Simulation summary

Al1 In1 Mn1 (space group Imma) | AM05 (remark: not the ground state) | density of states within about 0.4 eV of the Fermi level: 0.696 states/eV per atom | spin polarisation near the Fermi level: -29.05 % | largest spin moment on one atom: 2.205 μB
N6 Ta1 Ti5 (space group P-3m1) | r2SCAN | energy of formation: -1.80 eV/atom
Hg2 Se1 Te2 Zn1 (space group Imm2) | PET-OMat-S (machine-learned potential) | lowest optical phonon at the zone centre (negative if imaginary): 19.00 cm⁻¹
O1 Sc6 (space group P-31m) | HSE06 | density of states within about 0.2 eV of the Fermi level: 1.079 states/eV per atom | shear modulus (Hill average): 40.22 GPa | Young's modulus (Hill average): 101.7 GPa | elastic constant C11: 128.8 GPa | elastic constant C12: 55.01 GPa | elastic constant C13: 33.93 GPa
MoNi2P2 (space group P-3m1) | PBEsol | lowest optical phonon at the zone centre (negative if imaginary): 150.1 cm⁻¹
B1 rubidium chloride | r2SCAN | bulk modulus: 17 GPa; vs expt.: bulk modulus 16.21 GPa (NaCl structure, 298 K, from single-crystal elastic constants)
SmYO2Br2 (space group Imma), -1% biaxial strain in the (001) plane | r²SCAN+SOC | net moment: 0.83 μB/atom
Ba1 Ca1 In2 N2 (space group Imma) | r2SCAN | volume: 21.3 Å³/atom
Mg1 Pb3 Sn2 Te6 (space group C2/m), at 4 GPa | HSE06 | calculated smallest direct gap: 0.742 eV
4H-SiC (space group P63mc), +1% biaxial strain in the (10-10) plane | HSE03 | calculated smallest direct gap: 4.108 eV; vs expt.: unstrained SiC (3C, F-43m): smallest direct gap 6.0 eV (298 K)
Mg3Cd3Se2Te4 (space group P3m1), +0.5% biaxial strain in the (0001) plane | GW (G0W0@r²SCAN) | calculated smallest direct gap: 2.067 eV
Ba1 Cu1 Ge3 (space group Fmm2) | HSE06 | volume: 21.3 Å³/atom